Simulation summary

compound & symmetry & system & method & remark & result \\
\hline
Cd5HgO6 & C2/m & - & PBEsol & - & formation energy per atom -0.9 eV/atom \\
FeNi9Zn2 & P4/mmm & at 7.5 GPa & rSCAN & - & net magnetic moment μ 0.6 μ_B/atom \\
CoPd & Pmma & at 20 GPa & EAM (force field) & - & B0 280 GPa \\
C10H10Cl2HgN6O2 & P-1, triclinic & at 6 GPa & vdW-DF-cx & - & theoretical bandgap energy 1.5 eV \\
Ba6Cr3O14 & P3 & on the lattice of Ba6Mo3O14 & r²SCAN & - & net magnetic moment μ 0.1 μ_B/atom \\
manganese hexafluorotitanate (MnTiF6) & Fm-3m, cubic & -1% biaxial strain in the (111) plane & r²SCAN & doubtful & me* 3.42 m0 \\
SnAgNi2 & Ama2, orthorhombic & at 4 GPa & PBEsol & - & N(E) within ~0.2 eV of EF 0.617 states/eV per atom \\
Co2Te & Cmcm & - & MACE-MPA-0 (machine-learned potential) & doubtful: it includes the strain energy of another functional's geometry & formation energy per atom 0.0 eV/atom \\
Co2CdAsP & I4mm, tetragonal & - & MACE-MPA-0 (machine-learned potential) & - & B0 117 GPa \\
Sn2InCo3 & P4mm, tetragonal & - & r2SCAN+rVV10 & - & lattice parameter a 3.065 Å; unit-cell parameter c 10.80 Å; calculated density 8.655 g/cm³; average nearest-neighbor distance 2.623 Å \\
GeP2O6F2 & P-3 & - & rev-vdW-DF2 & - & V/N 12 A^3/atom \\
Ir7Zn & Fm-3m & - & HSE06 & - & longitudinal wave speed cL in a polycrystal 5.459 km/s; polycrystalline transverse sound velocity 3.124 km/s; Debye temperature from elastic constants 429.3 K \\
GeSSe & Ima2, orthorhombic & - & optB88-vdW & - & me* 0.55 m0 \\
Au4HfSc5 & P4/mmm, tetragonal & - & PBEsol & - & min. optical phonon freq. at Γ (imag. as negative) 39.98 cm^-1 \\
Ti7W6O30 & P3 & - & r2SCAN+rVV10 & - & N(E) within ~0.4 eV of EF 0.272 states/eV per atom \\
FeTi4Zr2As2 & Amm2, orthorhombic & on the lattice of Hf4Zr2FeAs2 & r²SCAN & - & N(E) within ~0.2 eV of EF 0.975 states/eV per atom \\